DFT results

GGA-PBEsol predicts that ZnMgO<sub>2</sub> (P3m1, #156) ((0001) in-plane biaxial strain of -0.75%) has an elastic constant C33 of 187.5 GPa, an elastic constant C44 of 40.25 GPa, an energy relative to the unstrained cell of 1.035 meV/atom, a mean in-plane stress, positive in tension of -1.491 GPa, a Poisson's ratio (Hill average) of 0.360 and a longitudinal speed of sound in a polycrystal of 6.702 km/s.

GGA-PBEsol predicts that rutile OsO<sub>2</sub> (at a pressure of 5 GPa) has an elastic constant C33 of 732.9 GPa, an elastic constant C44 of 101.4 GPa and a Poisson's ratio (Hill average) of 0.382.